c-elemental silicon, V_{Si}–Au_{Si} center, most favourable atomic arrangement for each defect charge
functional: hybrid DFT (HSE06)
lowest principal value of the elastic dipole (positive if it expands the crystal) (charge -1, Fermi level at the valence band top): -32.1 eV
middle principal value of the elastic dipole (positive if it expands the crystal) (charge -1, Fermi level at the valence band top): -14.1 eV
highest principal value of the elastic dipole (positive if it expands the crystal) (charge -1, Fermi level at the valence band top): -14.1 eV

Ge dangling bond (backed by two Si and one Ge) with N in place of the Ge near the interface of SiO2 on relaxed Si0.5Ge0.5(001), 1.4 angstroms inside the Si0.5Ge0.5 from interface 1
functional: TASK
remark: one site in one model; shallow levels aren't counted
stable charge across the gap of Si0.5Ge0.5: 0.00 e

3C-SiC (F-43m) with V on 3.12% of the Si sites (1.5×10²¹ cm⁻³), periodic array of neutral dopants, at the undoped r2SCAN lattice, site symmetry -42m, no spin-orbit coupling
functional: TASK on r²SCAN geometries
remark: not checked against measurements; another form is close in energy, and other methods may prefer it
calculated mean energy of the second-lowest majority-spin V d level in the gap (above the valence band edge): 2.08 eV
calculated bottom of the second-lowest majority-spin V d level in the gap (above the valence band edge): 1.98 eV
calculated top of the second-lowest majority-spin V d level in the gap (above the valence band edge): 2.13 eV
filling of the second-lowest majority-spin V d level in the gap: 0.0 %
share on V of the second-lowest majority-spin V d level in the gap: 85 %

BH3 on (CH3)3CN/Mo(321) at a precoverage of 3.0 (CH3)3CN/nm², supercell area of 1.67 nm²
functional: rev-vdW-DF2
remark: this method missed its lab check on clean surfaces; the layer rearranges into a lower form than its reference; the search may have missed a lower arrangement of the layer; the clean surface's cell may differ in width
change in adsorption energy from the clean surface (positive if weaker): -0.24 eV

bixbyite diindium trioxide [Ia-3], Os_{In}, charge +3, spin 1, on the In site with 6 O at a mean 2.19 Å, about C2 symmetry, nucleus: In with 6 O at 2.08 to 2.43 Å, 3.43 Å from the atom with the most spin, mean of 2 alike
functional: DD-PBE0 on HSE06 geometries
net spin on the atom (in its Voronoi cell): 0.004 electrons

conversion of adsorbed CHCHCHCHCH and adsorbed oxygen into adsorbed CHCHCCHCH and adsorbed OH on Ir(100)
functional: rev-vdW-DF2
remark: this method missed its lab check; a lower path, on which other bonds change too, may exist
activation barrier from the separately adsorbed reactants: 1.42 eV

zircon-type hafnium(IV) silicate, P_{Si}–P_{Si} center, charge -1, spin 1/2, about C1 symmetry, nucleus: O with 1 P at 1.58 Å and 2 Hf at 2.17 to 2.35 Å, 3.15 Å from the atom with the most spin
functional: r²SCAN on HSE06 geometries
remark: this charge is never the stable one
quadrupole coupling eQVzz/h of ¹⁷O: -5.45 MHz
net spin on the atom (in its Voronoi cell): 0.019 electrons

alpha-quartz GeO2 [P3121], Y on Ge's site, net spin 1 μB at charge 0 and 0 μB at charge -1
functional: DD-r²SCAN
remark: the same atoms are lower as another defect; such values missed their lab check
relaxation energy (charge 0, from the geometry of charge -1): 1.52 eV
relaxation energy (charge -1, from the geometry of charge 0): 2.17 eV